{"compound": "InBiO2(10-10) surface", "space_group": "P6_3/mmc, hexagonal", "method": "r²SCAN+rVV10", "surface energy per unit area [J/m2]": 0.90}
{"compound": "Sc3GeS2(1 0 5) surface", "space_group": "Immm, orthorhombic", "method": "r2SCAN", "surface energy per unit area [J/m2]": 0.85}